Calculated properties

HSE06 gives CdAs2 (space group I4122, No. 98) (+2% (110) biaxial strain) a cell volume per atom of 26.2 Å³ per atom.
MACE-MPA-0 (machine-learned potential) gives PtTe5 (space group Cmmm, No. 65) a cell volume per atom of 30.6 Å³ per atom.